Calculated properties

compound	space group	system	method	remark	result	experiment
Al4TeSeS2	P3m1	+1.5% uniaxial strain along [1-100]	PBE+D3(BJ)	-	mean lateral strain ε_lat -0.336 %	-
monoclinic Pd2Ni2GeSi3	#6	+3% biaxial strain in (001), no Poisson relaxation	optB86b-vdW	-	calculated VBM–CBM gap 0.0 eV	-
rhombohedral MgSc4CdAl2	#166	under biaxial strain of -2% in the (10-10) plane	PET-OMat-S (machine-learned potential)	-	cell volume per atom 20 Å3/atom	-
orthorhombic H2TeO4	#19	-2.25% biaxial strain in (001), no Poisson relaxation	r²SCAN+D3(BJ)	-	strain-induced change in total energy 3.641 meV per atom; ⟨σ_∥⟩ (tension positive) -1.895 GPa	-
rhombohedral ZnSnO3	#155	R32 phase prior to relaxation	PBEsol	-	elastic tensor component C13 111.0 GPa; elastic tensor component C33 246.3 GPa; elastic tensor component C44 52.99 GPa; Poisson's ratio (Voigt–Reuss–Hill average) 0.351; v_L (polycrystal) 6.037 km s⁻¹; shear sound speed (polycrystalline) 2.892 km s⁻¹	-
monoclinic HfSiO4	#3	[001], [010] shear strain component = +1.5%	PBEsol	-	mean distance to the closest neighbouring atom 1.709 Å; minimum first-shell coordination distance d_min of O 1.617 Å; longest O–neighbour distance in the first coordination sphere 1.932 Å	-
orthorhombic CuHg3S4	#25	under biaxial strain of -1% in the (010) plane	PBEsol	-	average DOS within approximately ±0.2 eV of the Fermi level 0.388 states/eV per atom; strain-induced change in total energy 1.409 meV per atom; ⟨σ_∥⟩ (tension positive) -0.907 GPa	-
monoclinic Pb5Sn5S6Te4	#8	under biaxial strain of +2.4% in the (100) plane	PBEsol	-	longest Te–neighbour distance in the first coordination sphere 3.439 Å; (100) out-of-plane strain -0.452 %	-
orthorhombic Sr3HfTi2O9	#65	-	PBEsol	-	electron effective mass m* 0.62 m₀	-
low-temperature phase MnBi	#194	-	r²SCAN	-	magnetic moment per atom 2.0 μB/atom	saturation moment per atom = 1.9 μB (NiAs type)
rhombohedral Y2Zn17	#166	-	PBE	doubtful	average DOS within approximately ±0.4 eV of the Fermi level 0.248 states/eV per atom	-
tetragonal BiVO4	#115	-	PBEsol	doubtful: it includes the strain energy of another functional's geometry	formation enthalpy -1.5 eV/atom	-
cubic Mo2Co	#225	-	PET-OMAD-S (machine-learned potential)	-	cell volume per atom 15 Å3/atom	-
hexagonal WMoSe4	#187	-	PBE+D3(BJ)	-	D_calc 8.326 g/cm^3; mean distance to the closest neighbouring atom 2.532 Å; lattice constant a 3.279 Å; c-axis length 12.76 Å; ⟨d⟩ from the Se site to its 3 NNs 2.532 Å	-
WZrSSe3	P3m1	-	PBE+D3(BJ)	-	D_calc 7.090 g/cm^3; mean distance to the closest neighbouring atom 2.567 Å; lattice constant a 3.429 Å; c-axis length 12.51 Å; ⟨d⟩ from the Zr site to its 6 NNs 2.595 Å	-
trigonal MgZn3O4	#156	-3% strain along the [0001] axis, no transverse cell relaxation	rigid-ion Morse (force field)	-	strain-induced change in total energy 5.161 meV per atom; axial stress under uniaxial loading (tensile positive) -4.576 GPa	-
ScPS2Te2	C2	-	LDA	doubtful: it includes the strain energy of another functional's geometry	formation enthalpy -0.6 eV/atom	-
trigonal Mo2S3Se	#156	under biaxial strain of -3% in the (0001) plane	LAK	-	electron effective mass m* 0.47 m₀	-
NbWSe3S	-	2D sheet	SCAN	-	calculated VBM–CBM gap 0.0 eV	-
orthorhombic MoW2S9	#65	-	PBE+rVV10L	-	average DOS within approximately ±0.4 eV of the Fermi level 0.584 states/eV per atom	-
trigonal GaBAl2N4	#156	-	AM05	-	electron effective mass m* 0.39 m₀	-
orthorhombic Mn3C	#62	-	r²SCAN	-	average DOS within approximately ±0.4 eV of the Fermi level 1.092 states/eV per atom	-
hexagonal TaMoN2	#174	+3% [11-20] uniaxial strain	PET-OMat-S (machine-learned potential)	-	strain-induced change in total energy 9.302 meV per atom; axial stress under uniaxial loading (tensile positive) 8.820 GPa	-
tetragonal ZrMoN2	#123	-	MACE-MPA-0 (machine-learned potential)	-	elastic tensor component C44 57.44 GPa; Poisson's ratio (Voigt–Reuss–Hill average) 0.354; v_L (polycrystal) 7.154 km s⁻¹; shear sound speed (polycrystalline) 3.399 km s⁻¹; θ_D^el 507.2 K	-